Calculated properties

wurtzite AlN (P63mc), Mg on Al's site next to Zn on Al's site, charge -1, spin 1/2, about Cs symmetry, nucleus: N with 2 Al at 1.86 Å, 1 Mg at 2.05 Å and 1 Zn at 2.11 Å, with the most spin | DD-PBE0 on HSE06 geometries | ¹⁴N isotropic hyperfine coupling constant: 15.1 MHz | dipolar hyperfine coupling T of ¹⁴N (A∥ = A_iso + 2T): 30.4 MHz | ¹⁴N quadrupole coupling constant e²qQ/h: 5.77 MHz | site spin magnetisation (Voronoi-cell integration): 0.641 electrons
the reaction SiH3Cl* → SiH2Cl* + H* on Si-terminated MnP-type RhSi(011) (axes b < a < c) precovered with 8.8 Cl per nm², 1.58 nm² cell | harmonic transition-state theory on rev-vdW-DF2 (remark: this method missed its lab check on clean surfaces' barriers; the layer rearranges into a higher form than its reference, and a lower one may exist; an adsorbed state may be short-lived) | 300 °C reverse rate constant per site at unit coverages, log10(k/s⁻¹): 0.6